First-principles data

| crystal | theory | remark | result | expt. |
|---|---|---|---|---|
| ZrO₂/3C-SiC gate stack | r²SCAN with hybrid band edges | a learned potential made the glass; this method failed its lab check | conduction band offset (ZrO₂ relative to 3C-SiC) 1.965 eV; valence band offset (barrier for holes) 1.262 eV | the interface of SiC with ZrO2: conduction band offset = 1.6 eV (ZrO2's edge is the higher, film, SiC is 4H polytype) |
| BaMg₂Sb₂(101̄1) (P3̄m1)/LuNbO₄(110) (C2/c) stack | r²SCAN+rVV10 with HSE06 band edges | - | valence-band edge of BaMg₂Sb₂ above that of LuNbO₄ 3.92 eV; conduction-band edge of BaMg₂Sb₂ above that of LuNbO₄ -0.11 eV | - |
| Ti₃Ga–Si(111) interface | r²SCAN with HSE06 band edges | this method failed its lab check | electron Schottky barrier 0.41 eV; hole Schottky barrier 0.71 eV | - |
| monolayer MoSe2 on NiSi2(110) | r²SCAN+rVV10 | - | rigid work of separation 0.377 J m-2; interlayer spacing at the contact 3.312 Å; contact work function 4.941 eV; E_vac(with sheet) − E_vac(without sheet) -0.137 eV | - |